Calculated properties

| compound | space group | functional | remark | excess enthalpy over a mechanical mixture of I4/mmm Pd$_4$Ni$_5$ and I4/mmm Pd$_4$Pt$_5$ [meV per atom] |
|---|---|---|---|---|
| Pd4NiPt4 | I4/mmm | HISS | doubtful | -108.3 |